Calculated properties

*SiH₂ → *SiH + *H over Mo(110); r²SCAN+rVV10//rev-vdW-DF2 (remark: the same calculation in rev-vdW-DF2 missed its lab check); reaction barrier measured from the adsorbed reactant 0.18 eV
the reaction Ru(CH2CHCHCH)(PhEt)* → Ru(PhEt)* + CH2CHCHCH* on Ru(10-11), PhEt: ethylbenzene; optB88-vdW//rev-vdW-DF2 (remark: the same calculation in rev-vdW-DF2 missed its lab check; the saddle has no imaginary mode on a rigid slab; the barrier may be too low, as DFT didn't follow the whole path); reaction barrier measured from the adsorbed reactant 0.36 eV